First-principles data

Formula, Case, Method, Remark, Log10 of the rate constant of desorption of the gaseous product in s⁻¹ (250 °C)
non-crystalline SiO₂ with 4.1 surface OH groups per square nanometer, "reaction O-H* + MoCp2H2 → O-MoH(C5H5)2* + H2 (MoCp2H2 = bis(cyclopentadienyl)dihydridomolybdenum), surface cell area 1.45 nm², p = 10 Pa", transition-state theory on optB88-vdW//r2SCAN+rVV10, not checked against measurements; one patch of a glass that a learned potential made; the reference surface relaxed to a lower form; the slab has a lower form; the surface rearranged as it relaxed, 12.4
amorphous Al2O3 with 7.2 OH per nm², "reaction O-H* + PH3 → O-PH2* + H2, 1.11 nm² cell, gas at 10 Pa", transition-state theory on rev-vdW-DF2//r2SCAN+rVV10, not checked against measurements; one patch of a glass that a learned potential made; other bonds change too; the slab has a lower form, 12.8